Computed values

r²SCAN predicts that PdRhTi2 (No. 139) has a 3d-projected electron count per Ti site in the occupied bands of 2.8, a centre of gravity of the occupied Ti 3d states with respect to the Fermi energy of -2.06 eV, a 4d-projected electron count per Rh site in the occupied bands of 8.3, a centre of gravity of the occupied Rh 4d states with respect to the Fermi energy of -3.08 eV, a 4d-projected electron count per Pd site in the occupied bands of 9.2 and a centre of gravity of the occupied Pd 4d states with respect to the Fermi energy of -4.05 eV.

r²SCAN+rVV10 predicts that PaLi2KBr8 (No. 12) has a ΔHf of -1.64 eV atom⁻¹.

r²SCAN+U+rVV10 predicts that RbAg2MoBr8 (P-1) has a net magnetic moment μ of 0.19 μB per atom.

r²SCAN predicts that K3GeO3NH2 (No. 2) has an average electron effective mass of 0.45 mₑ.